Computed values

We ran DFT (r2SCAN) on trigonal BaPtRuO<sub>6</sub> (P312) (for T = 300 K) and found that its median speed (heat carriers along the best direction) is 2.0 km/s and its median lifetime (heat carriers along the best direction) is 7.1 ps.
When electron carriers in triclinic K<sub>2</sub>Zn(H<sub>2</sub>P<sub>2</sub>O<sub>7</sub>)<sub>2</sub>·2H<sub>2</sub>O (P-1) is calculated with HSE06+SOC, the highest power factor over relaxation time (300 K) is 3.0 ×10¹⁰ W/(m K² s), the highest power factor over relaxation time (600 K) is 8.4 ×10¹⁰ W/(m K² s) and the highest power factor over relaxation time (900 K) is 15 ×10¹⁰ W/(m K² s).
When cubic Pb2ScTaO6 (Fm-3m) is calculated with DFT (r2SCAN) (remark: has imaginary modes), the most imaginary phonon frequency is -151 cm-1 and the highest phonon frequency is 855 cm-1.
When hexagonal YPtSn (P-62m) is calculated with PBEsol+SOC, the plasma energy is 2.8 eV, the root mean square Fermi speed is 0.45 ×10⁶ m/s, the states of both spins at Fermi level is 0.31 per eV per atom, the electron phonon coupling lambda is 0.20, the transport electron phonon coupling is 0.24 and the phonon energy below which half of the transport coupling lies is 10 meV.